Calculated properties

Task: estimate the ωB97M-V/SMD//B3LYP-D4 result for H₃O⁺-promoted acid hydrolysis of the Si-Cl bond of the halogen-etched Si model cluster Si(SiH₃)₃-Cl in water (direct path (no adduct), 1 extra explicit water, 1 M etchant) (remark: this method missed its lab check; with so few waters the separated reactants lie too high, so the etchant seems too reactive).
Answer: Gibbs energy of the reactant complex relative to the separated reactants (25 °C) 35.5 kJ/mol

Task: estimate the ωB97M-V/C-PCM//B3LYP-D4 result for the NH₃-assisted oxidation by H₂O₂ in water of the Ge-Si bond in a GeH₂(OH)-SiH₃ cluster representing SiGe (stepwise oxidation by 1 molar preassociated etchant with 3 added explicit waters) (remark: this method missed its lab check).
Answer: Gibbs energy of the reactant complex relative to the separated reactants (25 °C) 22.2 kJ/mol, Gibbs energy of the first transition state relative to the separated reactants (Si-O forms, 25 °C) 57.6 kJ/mol, Gibbs energy of the intermediate relative to the separated reactants (with the bond whole, 25 °C) 40.1 kJ/mol, Gibbs energy of the second transition state relative to the separated reactants (Ge-O forms, Ge-Si breaks, O-O breaks and 2 H transfers, 25 °C) 64.5 kJ/mol and Gibbs energy of the product complex relative to the separated reactants (25 °C) -421.1 kJ/mol